## WSi2O6 [C2/c], Fe_W defect, 1 in 4
r2SCAN results
lattice constant a: 9.778 Å
lattice constant b: 8.593 Å
lattice constant c: 5.220 Å
mean distance from the doped site to its 6 nearest neighbours: 2.073 Å
change in volume per atom: 1.702 %

## NbRbS3 [Cmc2_1]
PBEsol results
lattice constant a: 7.024 Å
lattice constant b: 12.13 Å
lattice constant c: 5.885 Å
density: 3.637 g/cm³
mean distance to the nearest neighbour: 2.539 Å
shortest distance between two atoms: 2.259 Å

## Al2WNb3C2 [P3m1], Si_C defect (next to 6 Nb), 1 in 8
r2SCAN results
lattice constant a: 3.130 Å
lattice constant c: 13.77 Å
mean distance from the doped site to its 6 nearest neighbours: 2.346 Å
change in volume per atom: 2.903 %

## Ni2ZrSi2 [I4/mmm], Mn_Ni defect, 1 in 10
r2SCAN results
lattice constant a: 3.750 Å
lattice constant c: 9.664 Å
mean distance from the doped site to its 4 nearest neighbours: 2.257 Å
change in volume per atom: 0.241 %

## δ-HfN, Cu_Hf defect, 1 in 27
r2SCAN results
lattice constant a: 4.524 Å
mean distance from the doped site to its 6 nearest neighbours: 2.349 Å
change in volume per atom: -0.093 %

## SnIn4Se8 [R3m]
r2SCAN results
lattice constant a: 7.963 Å
lattice constant c: 19.47 Å

## Al3B2As5 [Imm2]
HSE06 results
lattice constant a: 3.715 Å
lattice constant b: 18.69 Å
lattice constant c: 5.436 Å
density: 4.200 g/cm³
mean distance to the nearest neighbour: 2.208 Å
shortest distance between two atoms: 2.090 Å

## SnZrHf2Se8 [P3m1]
r2SCAN+D3(BJ) results
lattice constant a: 3.783 Å
lattice constant c: 24.81 Å

## InPt9Ta2 [P4/mmm]
r2SCAN results
lattice constant a: 3.982 Å
lattice constant c: 11.99 Å

## HfLa4As5 [I4]
PBEsol results
lattice constant a: 9.379 Å
lattice constant c: 5.973 Å
density: 7.008 g/cm³
mean distance to the nearest neighbour: 2.860 Å
shortest distance between two atoms: 2.768 Å

## NaBC [P-6m2], Ga_B defect, 1 in 12
r2SCAN results
lattice constant a: 2.859 Å
lattice constant c: 4.202 Å
mean distance from the doped site to its 3 nearest neighbours: 1.890 Å
change in volume per atom: 4.782 %

## MgCaGe [Pnma], As_Ge defect, 1 in 8
r2SCAN results
lattice constant a: 7.431 Å
lattice constant b: 4.424 Å
lattice constant c: 8.430 Å
mean distance from the doped site to its 9 nearest neighbours: 3.030 Å
change in volume per atom: -0.092 %

## TiHf3S5Se3 [Cm], Br_Se defect (next to 2 Hf and 1 Ti), 1 in 9
r2SCAN+D3(BJ) results
lattice constant a: 12.54 Å
lattice constant b: 7.242 Å
lattice constant c: 5.995 Å
mean distance from the doped site to its 3 nearest neighbours: 2.788 Å
change in volume per atom: 0.204 %

## W3TaS5Te3 [Pm], Se_S defect (site 2 of 5), 1 in 10
r2SCAN+rVV10 results
lattice constant a: 5.757 Å
lattice constant b: 3.341 Å
lattice constant c: 13.41 Å
mean distance from the doped site to its 3 nearest neighbours: 2.566 Å
change in volume per atom: 1.200 %

## Pt3Yb [Pm-3m], Co_Pt defect, 1 in 24
PBEsol results
lattice constant a: 4.032 Å
mean distance from the doped site to its 12 nearest neighbours: 2.819 Å
change in volume per atom: -0.520 %

## beta′-MoO3 [P21/c], Zn substituting for Mo (site 2 of 2), 1 in 8
r2SCAN results
lattice constant a: 7.271 Å
lattice constant b: 7.536 Å
lattice constant c: 10.82 Å
mean distance from the doped site to its 6 nearest neighbours: 2.035 Å
change in volume per atom: 2.053 %